Calculated properties

La2NiRh3Ga4 (space group #115) / r²SCAN / total magnetic moment per atom 0.02 μ_B/atom
Au8AlSn2 (space group #12) / r²SCAN / tin 5p occupation number per atom 2.7 / occupied Sn 5p band centre relative to E_F -3.60 eV
Fr2CrS2 (space group #72) / r²SCAN+rVV10 / hull distance 6 meV per atom / density 5.60 g/cc / SOC-corrected formation energy -1.113 eV atom⁻¹
Fe2Pd4Pt3 (space group C2/m) / r²SCAN / slope of ln(magnetic moment) vs. ln(volume) 0.20 / bulk modulus of elasticity 208 GPa
Mg2In2Bi3 (space group #2) / r²SCAN+rVV10 / In-5s N(E_F) per eV per In atom 0.15 / In-5p N(E_F) per eV per In atom 0.18 / Bi-6s N(E_F) per eV per Bi atom 0.023 / Bi-6p N(E_F) per eV per Bi atom 0.32
Rh4ZnAl5 (space group #123) / r²SCAN / interband ε_2 at 3 eV 12 / interband ε_2 at 5 eV 6.7
ZrTi3As2P2 (space group #156) / r²SCAN / Zr-4d N(E_F) per eV per Zr atom 0.48 / Ti-3d N(E_F) per eV per Ti atom 0.70 / As-4s N(E_F) per eV per As atom 0.005 / As-4p N(E_F) per eV per As atom 0.042 / P-3p N(E_F) per eV per P atom 0.028
VCoIr (space group #194) / r²SCAN / cell volume per atom 12.5 A^3/atom